Calculated properties

| compound | space group | system | theory | remark | result |
|---|---|---|---|---|---|
| NiAl | Pm-3m | in uniaxial strain normal to (100), lateral lattice held | r²SCAN | run without spin, though a magnetic state lies lower at the highest stress; past the first instability in r2SCAN | length of the most stretched Ni–Ni bond at 39% tensile strain 3.976 Å; length of the most stretched Ni–Ni bond at 42% tensile strain 4.062 Å; length of the most stretched Ni–Ni bond at 45% tensile strain 4.148 Å; length of the most stretched Ni–Ni bond at 48% tensile strain 4.233 Å; length of the most stretched Ni–Ni bond at 51% tensile strain 4.319 Å; length of the most stretched Ni–Ni bond at 54% tensile strain 4.405 Å |
| 4H-SiC(0001̄) with all other surface sites terminated by H | - | reaction CH3* + H* → CH2* + H2(g) (elimination from an adsorbed fragment; the group's H leaves with the other site's H) at two neighbouring top atoms (C-CH3 and C-H), 0.98 nm² supercell | r2SCAN+rVV10 | - | transition-state shift in the cell's outward dipole with respect to the surface before the reaction step -0.10 e Å; μ_after − μ_before for the surface in this step (per cell, outward component, without any gaseous product) -0.11 e Å |
| a-InGaZnO (In:Ga:Zn = 3:1:1) | - | O atom (bonded to 4 In; 3.81 Å from the defect) at an O vacancy (charge +2; the missing O was bonded to 2 In, 1 Ga and 1 Zn; nearest metals Zn at 2.1 Å, In at 2.4 Å, Ga at 2.5 Å, In at 2.7 Å and Zn at 3.3 Å) | HSE06 on r2SCAN geometries | such values missed their lab check; a learned potential made the glass; includes a lasting rearrangement of the glass | ¹⁷O quadrupole coupling C_Q (eQV_zz/h) -2.10 MHz |
| 2H-molybdenum(IV) sulfide | P6₃/mmc | interstitial Ni atom (Niᵢ) | HSE06 | - | r_min(Ni–S), charge state q = +1 2.15 Å |
| hexagonal Zr₅SiSb₃ | P6₃/mcm | after r2SCAN structural relaxation | r2SCAN+SOC + Boltzmann transport with a constant mean free path | not checked against measurements | orbital MR (B ⊥ I, Bλ = 100 T nm, three-axis average) 4.0 %; orbital MR (B ⊥ I, Bλ = 1000 T nm, three-axis average) 89 %; orbital Δρ∥/ρ0 averaged over three axes at Bℓ = 100 T·nm 2.1 %; orbital Δρ∥/ρ0 averaged over three axes at Bℓ = 1000 T·nm 34 % |
| HCl adsorbed on the clean Cu(110) surface | - | adsorbed without dissociation, 0.93/nm² | vdW-DF2 | the same calculation in r2SCAN+rVV10 missed its lab check; at best metastable, as a reacted form is lower in r2SCAN+rVV10 | energy of adsorption, negative when adsorption is favorable -0.20 eV |
| acetylacetone (enol) adsorbed on fluorinated rutile SnO2(110), with 4.7 terminal F and 4.7 bridging F per nm² | - | adsorbed without dissociation, 0.78/nm² | r2SCAN+rVV10 | not checked against measurements; depends on the slab's thickness | energy of adsorption, negative when adsorption is favorable -1.02 eV |
| amorphous In-Ga oxide (In:Ga = 3:1) | - | In atom (with a share of the trapped electrons; neighbours O at 2.14, 2.17, 2.19 and 2.22 Å; nearest metal In at 2.71 Å; 3.7 Å from the defect) at an O vacancy holding one H (charge -1; as H on metal; the missing O was bonded to 2 In and 2 Ga; nearest metals Ga at 2.0 Å, In at 2.2 Å, In at 2.4 Å, Ga at 2.5 Å and Ga at 3.3 Å) | HSE06 ΔSCF on r2SCAN geometries | not checked against measurements; a learned potential made the glass; it may ionize in a larger cell; metals trap two of the electrons, and in HSE06 such forms are almost never as stable as charge +1; includes a lasting rearrangement of the glass; without the cell's charged background, about 0.2 eV higher per unit of positive charge | In 3d BE shift vs. mean In BE of the defect-free film -0.62 eV |
| P at the coincidence heterointerface formed by Ta-terminated trigonal Ta₂N(0001) and Cu(111) | - | one impurity atom per 0.72 nm², near-coincidence match of 13:9 surface cells, in-plane rotation 13.9°, misfit accommodated by straining Ta₂N -1.2% and -1.2% | RPBE | not checked against measurements; an idealized interface, with no sites tried inside the Ta2N | min E_seg vs. substitutional solute in bulk Cu (E_seg < 0: segregation favored) -0.87 eV |
| Al(N(CH₃)₂)3Br* → Al(N(CH₃)₂)3* + Br* on the Al/Sc-terminated Al₃Sc(111) surface | - | - | harmonic transition-state theory on rev-vdW-DF2 | this method missed its lab check on barriers | log10 of the forward rate constant in s⁻¹ at 200 °C 8.8; log10 of the forward rate constant in s⁻¹ at 300 °C 9.9; log10 of the forward rate constant in s⁻¹ at 400 °C 10.6; log10 of the backward rate constant in site⁻¹ s⁻¹ at 300 °C and unit coverages 5.4 |
| gaseous propene | - | C atom (bonded to H and 2 C), single molecule in vacuum | r2SCAN+rVV10 | - | interatomic distance between bonded C and H atoms 1.09 Å; minimum C–C bond length 1.33 Å; maximum bond distance r_max(C–C) 1.49 Å |
| freestanding (111) membrane of 4 cation layers taken from the rhombohedral R3 polymorph of HfO₂ | - | indexed with a = 5.1 Å, b = 5.1 Å, c = 5.1 Å, no adsorbates, positive and negative faces defined by the polarization of the unrelaxed slab | r2SCAN+rVV10 | this method missed its lab check; the film left that phase as it relaxed, and what it became depends on the search | expansion (+) or contraction (−) of the 1–2 cation layer spacing relative to bulk (numbering starts at the face the polarization points toward) -1.4 %; expansion (+) or contraction (−) of the 2–3 cation layer spacing relative to bulk (numbering starts at the face the polarization points toward) -1.0 %; expansion (+) or contraction (−) of the 3–4 cation layer spacing relative to bulk (numbering starts at the face the polarization points toward) -1.5 % |